Crystal, Case, Functional, Remark, "Transition-state destabilization relative to the clean surface, both energies referenced to the gas (positive = less stable) [eV]"
"elementary step CH3CH(CH3)OH* ⟶ CH3CH(CH3)O* + H* on a Ru(0001) surface precovered with trimethylenemethane, C(CH2)3, at 2.9 nm⁻²", "1.02 nm² cell, tmm: trimethylenemethane", optB88-vdW//rev-vdW-DF2, the same calculation in rev-vdW-DF2 missed its lab check on clean surfaces' barriers; it binds differently on the clean surface, 0.82
reaction Ti(CH3)Cl3* + H* → TiCl3* + CH4* on Al-terminated γ-TiAl(110) precovered with 8.8 H per nm², supercell area of 1.37 nm², r²SCAN+rVV10//rev-vdW-DF2, the same calculation in rev-vdW-DF2 missed its lab check on clean surfaces' barriers; the slab's lower magnetic state isn't used, -0.23